Hf5Zn in P4/mmm by DFT (r2SCAN) -> lattice constant a 3.183 Å, lattice constant c 12.43 Å, density 12.63 g/cm³, mean distance to the nearest neighbour 3.010 Å, mean distance from Zn to its 12 nearest neighbours 2.985 Å
CaHfV2O8 in I-4m2 by hybrid DFT (HSE06) -> calculated smallest direct gap 4.075 eV
Rb2PdAsP in P21/m, +2.4% equibiaxial strain in (001) by PET-MAD-S 1.6 (machine-learned potential) -> energy relative to the unstrained cell 2.435 meV/atom, mean in-plane stress, positive in tension 0.505 GPa
TiMoVCrC2 in P4mm by DFT (r2SCAN) (remark: without LO-TO splitting) -> highest zone-center phonon 716 cm-1
ZrTiPt2Si2 in P-4m2, -4.5% biaxial strain in the (001) plane, other dimensions held by PET-OMAD-S (machine-learned potential) -> energy relative to the unstrained cell 92.90 meV/atom, mean in-plane stress, positive in tension -20.84 GPa
ZrPtGe2 in P4/nmm by MACE-MPA-0 (machine-learned potential) -> lowest optical phonon at the zone centre (negative if imaginary) 54.94 cm⁻¹
IrPt4Al5 in P4/m by DFT (r2SCAN) (remark: doubtful) -> density of states within about 0.2 eV of the Fermi level 0.295 states/eV per atom
Ga3AlAs2Sb2 in R3m by DFT (LDA) -> volume 25.1 Å³/atom
Fr2AsOCl4F in I4mm, -1.6% uniaxial strain along [001] by PET-MAD-S 1.6 (machine-learned potential) -> volume 27.4 Å³/atom
alpha-yttrium dicarbide by hybrid DFT (HSE06) -> lowest optical phonon at the zone centre (negative if imaginary) 331.6 cm⁻¹
3R-MoSe2 in R3m, +1.2% biaxial strain in the (0001) plane by GFN1-xTB (tight binding) (remark: doubtful: it relaxed to a cell whose proportions differ from the given one's by over 8%) -> energy relative to the unstrained cell 2.824 meV/atom, mean in-plane stress, positive in tension 1.815 GPa
Rb2I2BrCl3 in R3m by DFT (r2SCAN) -> density 3.627 g/cm³, mean distance to the nearest neighbour 2.844 Å, lattice constant a 6.222 Å, lattice constant c 25.03 Å, mean distance from Br to its nearest neighbour 2.689 Å, mean distance from Cl to its nearest neighbour 2.568 Å